| formula | symmetry | theory | result |
|---|---|---|---|
| LaEuCoH6 | F-43m | r2SCAN | L* value 58; colour parameter a* -4; CIELAB yellow-blue coordinate b* 11; C* (CIELAB color) 12 |
| orthorhombic LaMg4 | Immm, #71 | r2SCAN | mean atomic volume 26.4 Å³ per atom |
| Ba2Rh3PdSn4 | P-4m2 | r2SCAN | formation energy per atom -0.65 eV atom⁻¹ |
| tetragonal Hf8Pd3In | P4/mmm, #123 | r2SCAN | bulk modulus B 132 GPa |
| trigonal V3Cr8Al | P3m1, #156 | r2SCAN | volume-normalised absorption cross-section of a small spherical particle in water over 400–700 nm 7.4 μm²/μm³; volume-normalised absorption cross-section of a small spherical particle in water over 700–1350 nm 2.8 μm²/μm³ |
| skutterudite Co2Ge3S3 | - | r²SCAN shifted to the HSE06 gap | refractive index at 589 nm (E ⊥ c) 4.64; c-axis refractive index at 589 nm 4.72 |
| K3LiTe2 | Ibam | r²SCAN+rVV10 | energy above the hull (EAH) 54 meV atom⁻¹; cohesive energy Ec 2.74 eV atom⁻¹; theoretical density 2.87 g cm⁻³; ΔEf with SOC -1.172 eV atom⁻¹ |
| Cs2MnVSe4 | Fddd | r²SCAN+rVV10 shifted to the HSE06 gap | index of refraction for a-polarized light (589 nm) 3.30; n (E ∥ b, λ = 589 nm) 2.22; c-axis refractive index at 589 nm 2.19 |
| monoclinic C6H12F6O8S4Sr | C2/c, #15 | r²SCAN+rVV10 | Bader volume averaged over Sr sites 16.7 Å³; Bader volume averaged over H sites 6.0 Å³; Bader volume averaged over C sites 8.5 Å³; Bader volume averaged over O sites 16.4 Å³; Bader volume averaged over S sites 10.6 Å³; Bader volume averaged over F sites 15.0 Å³ |
| orthorhombic RbMnAuTe2 | Cmme, #67 | HSE06 | calculated energy gap 2.41 eV |
| orthorhombic DyCo(CN)6·4H2O | Cmcm, #63 | r²SCAN+rVV10 | Bader volume averaged over Dy sites 13.2 Å³; Bader volume averaged over Co sites 7.7 Å³; Bader volume averaged over C sites 10.3 Å³; Bader volume averaged over O sites 18.8 Å³; Bader volume averaged over N sites 19.8 Å³; Bader volume averaged over H sites 2.1 Å³ |
| Cs2KAm2Si4O14 | Cmmm | r2SCAN | mean net atomic charge of Cs from Bader analysis 0.90 e; mean net atomic charge of K from Bader analysis 0.85 e; mean net atomic charge of Am from Bader analysis 2.53 e; mean net atomic charge of Si from Bader analysis 3.33 e; mean net atomic charge of O from Bader analysis -1.50 e |
| orthorhombic Sc6TiIn5 | Cmmm, #65 | r2SCAN | Bader volume averaged over Sc sites 13.5 Å³; Bader volume averaged over Ti sites 21.6 Å³; Bader volume averaged over In sites 32.6 Å³ |
| orthorhombic La3Mg3Zn8 | Immm, #71 | r2SCAN | ρλ product along the least favorable axis 34.1 ×10⁻¹⁶ Ω m² |
| triclinic CuAlBr3Cl | P1, #1 | r²SCAN+rVV10 | band center ε_3p − E_VBM of occupied Cl states -4.12 eV |
| C15H13BrO3S | P21 | HSE06 | calculated energy gap 2.52 eV |
| orthorhombic CuCrGeS4 | Imma, #74 | r2SCAN | electron effective mass me* along the c direction 0.57 m_0; conduction-band effective mass along b 0.74 m_0; electron effective mass along the a axis 0.96 m_0 |
| orthorhombic Sr2Pd2In | Immm, #71 | r2SCAN | real part of the dielectric constant at a wavelength of 633 nm -5.5; imaginary part of the relative permittivity at 633 nm 9.3 |
| Fe7Sb10O18Cl8 | P-1 | r²SCAN+U+rVV10 | formation energy per atom -1.45 eV atom⁻¹ |
| tetragonal Y2Ga2Sn | P4/mbm, #127 | r2SCAN | Drude plasma energy ħΩ_p 2.98 eV; root-mean-square Fermi velocity 4.88 ×10⁵ m/s; ρ0 × λ 30.4 ×10⁻¹⁶ Ω m²; minimum plasma energy ħω_p 2.76 eV; maximum plasma frequency 3.08 eV; product of resistivity and electron mean free path along the most favourable axis 27.6 ×10⁻¹⁶ Ω m² |
| triclinic C21H16OS | P-1, #2 | r²SCAN+rVV10 | EFG Vzz (O) 14.4 ×10²¹ V/m²; oxygen electric field gradient (EFG) asymmetry parameter 0.36; magnitude of e²qQ/h at the O site 8.92 MHz; highest O NQR frequency 2.61 MHz; EFG Vzz (S) -26.9 ×10²¹ V/m²; sulfur electric field gradient (EFG) asymmetry parameter 0.65 |
| hexagonal Hf3Ru3GeAs2 | P-62m, #189 | r2SCAN | mean net atomic charge of Hf from Bader analysis 1.66 e; mean net atomic charge of Ru from Bader analysis -0.73 e; mean net atomic charge of Ge from Bader analysis -0.27 e; mean net atomic charge of As from Bader analysis -1.27 e |
| Sc4InC2S | P-6m2 | r2SCAN | EFG Vzz (S) 2.43 ×10²¹ V/m²; sulfur electric field gradient (EFG) asymmetry parameter 0.00; magnitude of e²qQ/h at the S site 4.08 MHz; highest S NQR frequency 2.04 MHz |
| cubic Mn2FeSi | F-43m, #216 | r2SCAN | L* value 78; colour parameter a* -2; CIELAB yellow-blue coordinate b* 3; C* (CIELAB color) 4 |
| trigonal LaCu3Se3 | P-31m, #162 | r2SCAN | mean net atomic charge of La from Bader analysis 1.72 e; mean net atomic charge of Cu from Bader analysis 0.37 e; mean net atomic charge of Se from Bader analysis -0.95 e |
| monoclinic Ba2MgGa2 | C2/m, #12 | r2SCAN | real part of the dielectric constant at a wavelength of 633 nm 3.4; imaginary part of the relative permittivity at 633 nm 17 |
| La2MgZn3Al4 | P-4m2 | r2SCAN | stiffness matrix element C11 124 GPa; stiffness matrix element C12 33.9 GPa; stiffness matrix element C13 53.6 GPa; stiffness matrix element C33 105 GPa; stiffness matrix element C44 63.2 GPa; stiffness matrix element C66 52.6 GPa |
| orthorhombic ZrAuGe | Pnma, #62 | r2SCAN | magnitude of e²qQ/h at the Ge site 37.6 MHz; highest Ge NQR frequency 6.18 MHz |
| monoclinic TaNiS3 | P2_1/m, #11 | HSE06 | calculated Eg (with SOC) 0.00 eV |
| rhombohedral Cs3Sc3TiS8 | R-3m, #166 | r²SCAN+rVV10 shifted to the HSE06 gap | refractive index at 589 nm (E ⊥ c) 3.02; c-axis refractive index at 589 nm 2.46 |
| ScRhSn | P-62m | r2SCAN | mean atomic volume 18.6 Å³ per atom |
| monoclinic CaCrOTe2 | C2/m, #12 | r2SCAN | electron occupation of the 3d subshell per chromium atom 4.7; occupied Cr 3d band center relative to the Fermi level -2.03 eV; electron occupation of the 2p subshell per oxygen atom 5.3; occupied O 2p band center relative to the Fermi level -2.87 eV; electron occupation of the 5s subshell per tellurium atom 1.8; occupied Te 5s band center relative to the Fermi level -10.89 eV |